DFT results

GGA-PBE gives a (110)-oriented surface of galena (PbS) (film thickness 8.5 Å) an ionization potential of 4.66 eV. Experimentally, PbS (Fm-3m) has an ionisation energy of 5 eV (photoemission threshold).

optB86b-vdW predicts that Mg2 S3 Sn1(010) (Immm) (film thickness 13.7 Å) (remark: doubtful: it includes the strain energy of another functional's geometry) has a surface energy γ of 0.38 J/m^2.

WC predicts that Ge1 Si1 W1(100) (I4mm) (film thickness 8.2 Å) has a work function Φ of 4.73 eV.

r²SCAN predicts that a neutral vacancy on the germanium sublattice (V_Ge) (site 3 of 3) in Ge5 Se6 Sn1 (Pm) (24-atom cell, chemical potentials of the pure elements) has an energy of formation of 0.31 eV.

LDA predicts that a substitutional antimony impurity at the silicon site (Sb_Si) (next to 1 Ge and 3 Si) in ordered Si0.375Ge0.625 (Cm) (Sb doping level: 8.33%) has a computed energy separation between the highest filled and lowest empty states of 0.000 eV.

LDA+U predicts that the (100) surface of VNbO4 (I-4m2) (7.7 Å film) has a largest local magnetic moment (spin contribution) of 1.816 Bohr magnetons.

GGA-PBEsol gives Ge2 Hf1 O8 Sn1 (I-4m2) an isotropic shear modulus μ (Hill approximation) of 83.38 GPa, a Young's modulus E in the Hill approximation of 219.6 GPa, a C11 of 350.3 GPa, a C12 of 73.43 GPa, a C13 of 137.0 GPa and a C33 of 433.3 GPa.

GGA-PBE gives the (100) surface of Al2SeS (Pmn21) (5.6 Å film) a nearest-neighbor distance averaged over all atoms of 2.277 Å, a distance between the top and bottom atomic planes of the slab of 4.362 Å and a smallest interatomic separation of 2.170 Å.

GGA-PBEsol gives SnGeSSe (R3m) (remark: doubtful) a hole effective mass (harmonic mean over directions) of 0.259 m_0.

GGA-PBE predicts that Zn3BN3 (P4/mmm) has an a-axis lattice constant of 3.068 Å and a lattice parameter c of 7.993 Å.

WC gives the (10-10) surface of ZrN (P63/mmc) (11.0 Å film) (remark: doubtful: it includes the strain energy of another functional's geometry) a surface energy γ of 1.75 J/m^2.

GGA-PBEsol gives GaAlSe3 (R3c) (remark: doubtful: it includes the strain energy of another functional's geometry) a formation energy per atom of -0.67 eV atom⁻¹.

GGA-PBEsol gives the (11-20) surface of InAlSb2 (P3m1) (6.7 Å film) a surface energy γ of 0.48 J/m^2.

r²SCAN+D3(BJ) predicts that a neutral Zr-on-Ti antisite in ZrTiSe4 (P2/m) (24-atom cell, from the pure elements) (remark: doubtful: it includes the strain energy of another functional's geometry) has an energy of formation of -0.67 eV.

r²SCAN+D3(BJ) gives zinc blende CdSe an aggregate compressional wave velocity VP of 3.638 km s⁻¹, a shear sound speed (polycrystalline) of 1.623 km s⁻¹ and a θD from the mean sound velocity of 179.0 K. As measured, CdSe (P63mc) has a longitudinal speed of sound of 3.57 km/s (single crystal, low temperature, resonant Brillouin scattering) and a Debye temperature of 181 K. As measured, CdSe (hexagonal, class 6mm, P63mc) has a transverse speed of sound of 1540 m/s (piezoelectrically stiffened shear mode v4D).

r²SCAN+D3(BJ)-ATM+SOC gives a substitutional aluminum impurity at the tin site (Al_Sn) in rock salt SnP (Fm-3m) (on 1 of 16 sublattice sites) an electronic DOS in a window of about ±0.4 eV centered on the Fermi energy of 0.302 states/eV per atom.

HSE06@PBE predicts that neutral hafnium on the platinum site (Hf_Pt) in a sheet of Hf1 Pt1 S6 Zr1 (supercell size: 36 atoms) has an ionization potential of 6.82 eV.

r²SCAN+D3(BJ) gives a freestanding sheet of Hf1 S8 Sn3 (C2/m) (2 layers thick) an electron affinity (EA) of 5.74 eV.

vdW-DF-cx predicts that S4 Se1 Ta2 (C2/m) has an electronic DOS in a window of about ±0.4 eV centered on the Fermi energy of 0.350 states/eV per atom and a formation energy referenced to the C2/m phases of Ta2S5 and Ta2Se5 of -11.42 meV/atom.

WC predicts that a substitutional zirconium impurity at the niobium site (Zr_Nb) in A15 Nb3Sn (Zr doping level: 16.7%) (remark: doubtful: the average over energy may be far from the value at the Fermi level itself, and can even change the other way) has an electronic DOS in a window of about ±0.4 eV centered on the Fermi energy of 1.244 states/eV per atom.

MACE-MPA-0 (machine-learned potential) gives a substitutional indium impurity at the tin site (In_Sn) (site 2 of 2) in ordered Sn0.2Si0.3Ge0.5 (Cm) (on 1 of 6 sublattice sites) a substitutional energy of 0.14 eV.

GGA-PBEsol gives a substitutional niobium impurity at the tantalum site (Nb_Ta) in Ba1 S3 Ta1 (P6_3/mmc) (Nb doping level: 25%) (remark: doubtful) an electronic DOS in a window of about ±0.4 eV centered on the Fermi energy of 0.269 states/eV per atom.

HSE06+D3(BJ)-ATM gives Hf1 Pt1 S2 Se2 (Imm2) a computed band gap of 1.03 eV.

LDA gives a freestanding sheet of Mo1 S4 Zr1 (Pmma) (2 layers thick) an electronic DOS in a window of about ±0.2 eV centered on the Fermi energy of 0.556 states/eV per atom.

GGA-PBEsol gives a substitutional zinc impurity at the indium site (Zn_In) in ordered CuGa0.5In0.5O2 (P-3m1) (on 1 of 4 sublattice sites) a substitutional energy of 0.65 eV.

GGA-PBEsol gives the (001) surface of tetragonal WSi2 (I4/mmm) (15.6 Å film) a nearest-neighbor distance averaged over all atoms of 2.567 Å, a distance between the top and bottom atomic planes of the slab of 14.20 Å and a smallest interatomic separation of 2.533 Å.

r²SCAN predicts that the (100) surface of gamma-P3N5 (Imm2) (6.5 Å film) has a nearest-neighbor distance averaged over all atoms of 1.620 Å, a distance between the top and bottom atomic planes of the slab of 5.509 Å and a smallest interatomic separation of 1.537 Å.

vdW-DF-C09 predicts that Sr4Ca4SnGe3 (Pm) has a hole effective mass (harmonic mean over directions) of 0.361 m_0 and a formation energy referenced to the Pnma phases of SrCaSn and SrCaGe of 5.698 meV/atom.

MS2 predicts that Li3 Te3 Tl1 (Pm-3m) (remark: doubtful) has an electronic DOS in a window of about ±0.4 eV centered on the Fermi energy of 0.310 states/eV per atom.

GGA-PBEsol predicts that Al1 As2 Ga2 Sb1 (Imm2) (remark: without LO-TO splitting) has a highest optical phonon frequency at Γ of 355 cm⁻¹.

GGA-PBEsol gives Hf1 O4 W1 (Cmmm) an atomic volume of 11.8 Å3/atom.

PET-MAD-S 1.6 (machine-learned potential) gives ordered Sc0.6In0.4N (I4/mmm) a compression modulus of 191 GPa.